La4SbP2Se (space group #10) by DFT-r2SCAN -> DOS within ~0.2 eV of EF 0.306 states/eV per atom
Te3As4 (space group #166), (0001) biaxial strain, ε = -2.4% by r2SCAN+D3(BJ) (remark: doubtful: the k-mesh, or the interpolation on it, may be too coarse) -> DOS within ~0.2 eV of EF 0.134 states/eV per atom
UNCl (space group P4/nmm) by v2-sregTM (remark: doubtful) -> DOS within ~0.2 eV of EF 0.845 states/eV per atom, spin polarisation of the electronic states near the Fermi level 99.99 %
Sb3Te4 (space group P63/m) by rMS-RPBEl -> DOS within ~0.4 eV of EF 0.488 states/eV per atom
AlCo5 (space group #189), at 8 GPa by DFT-PBEsol -> magnetization M 1.1 μB per atom
AlIn5P6 (space group #6) by BEEF-vdW -> theoretical VBM–CBM gap 0.8 eV
W2S3Se (space group #160), ordered R3m structure with 15% unlike-atom pairs by r2SCAN+D3(BJ) -> theoretical smallest direct gap 1.117 eV
BaPbHgO2Cl2 (space group Cm), on the lattice of BaPbHgO2Br2 by DFT-PBEsol -> bulk modulus B0 19 GPa